With DFT-r2SCAN, we obtain for ZrVFe (space group No. 38) a Drude plasma frequency of 1.72 eV, an RMS Fermi velocity of 1.70 ×10⁵ m/s, a ρλ of 30.2 ×10⁻¹⁶ Ω m², a lowest free-carrier plasma energy of 0.65 eV, a plasma frequency along the direction where it is highest of 2.25 eV and a ρλ product along the best axis of 18.9 ×10⁻¹⁶ Ω m².
With DFT-r2SCAN, we obtain for Sc2PdAl (space group P4/mmm) a ΔEf of -0.7 eV atom⁻¹.
With DFT-r2SCAN, we obtain for CoPdGe4 (space group No. 166) an absorption cross section per unit volume of a small sphere in water from 400 to 700 nm of 13 μm²/μm³ and an absorption cross section per unit volume of a small sphere in water from 700 to 1350 nm of 4.7 μm²/μm³.
With r²SCAN+rVV10, we obtain for K2NaScCl6 (space group No. 14) a valence-band separation Ev1 − Ev2 of 0.00 eV.
With r²SCAN+rVV10, we obtain for C8H10BLiO10 (space group No. 2) an elastic constant C24 of 0.2 GPa, an elastic constant C25 of -0.3 GPa, an elastic constant C26 of -1.5 GPa, an elastic constant C34 of 1.5 GPa, an elastic constant C35 of 0.4 GPa and an elastic constant C36 of 2.5 GPa.
Calculations on TlTaI6 (space group C2/c) with r²SCAN+rVV10 yield a Vzz(Tl) of 7.62 ×10²¹ V/m², a quadrupole asymmetry parameter for thallium of 0.03, a Vzz(Ta) of 4.72 ×10²¹ V/m², a quadrupole asymmetry parameter for tantalum of 0.95, a magnitude of the Ta quadrupole coupling constant of 362 MHz and a highest Ta NQR frequency of 70.0 MHz.
With r²SCAN+rVV10, we obtain for BaPdCl5 (space group No. 71) a magnetization M of 0.0 μ_B/atom.
Calculations on Nb5Mo4Pd (space group No. 123) with DFT-r2SCAN yield a Drude plasma frequency of 4.64 eV, an RMS Fermi velocity of 3.82 ×10⁵ m/s, a ρλ of 11.0 ×10⁻¹⁶ Ω m², a lowest free-carrier plasma energy of 4.42 eV, a plasma frequency along the direction where it is highest of 4.75 eV and a ρλ product along the best axis of 9.76 ×10⁻¹⁶ Ω m².